DFT results

When Pt in an interstitial position in 4H-SiC (net spin 1 μB at charge +1 and 0 μB at charge 0) is calculated with DD-r2SCAN (remark: from an extrapolated curve; such barriers missed their lab check, and real ones can be far lower), the classical barrier to hole trapping by the defect in charge state 0, from configuration-coordinate curves is 0.92 eV.
We ran r2SCAN on Na incorporated on the Hf sublattice in monoclinic HfO2 (P21/c, #14) (net spin 0 μB at charge -1 and 1 μB at charge -2) (remark: one charge is never the lowest (negative U); one vibration describes it poorly; the host also self-traps holes; from an extrapolated curve; such barriers missed their lab check, and real ones can be far lower) and found that its classical barrier to hole trapping by the defect in charge state -2, from configuration-coordinate curves is 0.95 eV.
When Rh incorporated on the Ga sublattice in InGaZnO4 (P2/m, #10) (with its cations ordered, net spin 1 μB at charge +1 and 2 μB at charge 0) is calculated with HSE06 (remark: from an extrapolated curve; such barriers missed their lab check, and real ones can be far lower), the classical barrier to hole trapping by the defect in charge state 0, from configuration-coordinate curves is 0.04 eV.
We ran r2SCAN on Cd incorporated on the Si sublattice in beta-Si3N4 (net spin 1 μB at charge +1 and 2 μB at charge 0) (remark: the spin is unsure; a lower electronic state was found; one vibration describes it poorly; the carrier changes its orbital on the way; one charge would lose its carrier to a band; such barriers missed their lab check, and real ones can be far lower) and found that its electron capture barrier Eb (classical, CCD, initial charge state q = +1) is 1.39 eV.